Computed values

1. diamond-type C (110)–Pt (001) interface: r²SCAN+rVV10 spacing 1.77 Å
2. BeAl₂O₄ (100)–Ni (001) interface: r²SCAN+rVV10 spacing 1.66 Å
3. Sn(100) on LiTaO3(10−10) (lithium niobate structure): r²SCAN+rVV10 spacing 2.09 Å
4. Al-terminated Ti₂AlN (0001)–Ti (0001) interface: r²SCAN+rVV10 spacing 2.25 Å
5. La₂O₃ (0001)–Pt (111) interface: r²SCAN+rVV10 spacing 2.08 Å
6. Zr-terminated SrZrO₃ (010)–Ni (111) interface: r²SCAN+rVV10 spacing 1.84 Å
7. tetragonal zirconia-type HfO₂ (001)–Bi (0001) interface: r²SCAN+rVV10 spacing 2.56 Å
8. rutile-type SiO₂ (100)–Ag (001) interface: r²SCAN+rVV10 spacing 2.70 Å
9. B-terminated TiB₂ (0001)–Nb (110) interface: r²SCAN+rVV10 spacing 1.76 Å
10. Cu(111) on CaF2(110) (fluorite structure): r²SCAN+rVV10 spacing 2.52 Å
11. La₂SiO₅ (100)–CuPd (110) interface: r²SCAN+rVV10 spacing 2.29 Å
12. La(111) on YF3(010) (β-YF3 structure): r²SCAN+rVV10 spacing 2.18 Å
13. LaOCl (001)–TiN (001) interface: r²SCAN+rVV10 spacing 2.95 Å
14. PdCoO₂ (011̄1)–Cu (001) interface: r²SCAN+rVV10 spacing 1.33 Å
15. TiAl(101) on CaF2(111) (fluorite structure): r²SCAN+rVV10 spacing 1.99 Å
16. Fe(110) on ZrO2(210) (polar orthorhombic hafnia structure): r²SCAN+rVV10 spacing 1.48 Å
17. Mo(110) on CeO2(110) (fluorite structure): r²SCAN+rVV10 spacing 1.35 Å
18. MgO (001)–Mo (110) interface: r²SCAN+rVV10 spacing 2.60 Å
19. LaInO₃ (010)–Nb (110) interface: r²SCAN+rVV10 (remark: the interface didn't stay intact) spacing 1.31 Å
20. diamond-type C (111)–Co (0001) interface: r²SCAN+rVV10 spacing 1.95 Å
21. Sc₂O₃ (110)–Ta (110) interface: r²SCAN+rVV10 spacing 1.94 Å
22. MgSiN₂ (100)–CuAu (101) interface: r²SCAN+rVV10 spacing 2.15 Å
23. Bi₂O₃ (010)–Rh (001) interface: r²SCAN+rVV10 spacing 1.45 Å
24. anatase-type TiO₂ (001)–Cd (0001) interface: r²SCAN+rVV10 spacing 2.51 Å
25. baddeleyite-type HfO₂ (111)–RuAl (110) interface: r²SCAN+rVV10 spacing 2.01 Å
26. Zn(0001) on ScN(001) (rock salt structure): r²SCAN+rVV10 spacing 2.55 Å
27. 4H-type SiC (112̄0)–Ca (111) interface: r²SCAN+rVV10 spacing 1.90 Å
28. Cu(001) on ZrO2(001) (tetragonal zirconia structure): r²SCAN+rVV10 spacing 1.79 Å
29. N-terminated tungsten carbide-type TaN (101̄2)–Fe (110) interface: r²SCAN+rVV10 spacing 1.40 Å
30. tetragonal zirconia-type HfO₂ (001)–Pt (001) interface: r²SCAN+rVV10 spacing 1.84 Å
31. LiTaO₃ (112̄0)–V (110) interface: r²SCAN+rVV10 spacing 1.28 Å
32. Pb(111) on TiAl-ended Ti3AlC(001) (antiperovskite structure): r²SCAN+rVV10 spacing 2.33 Å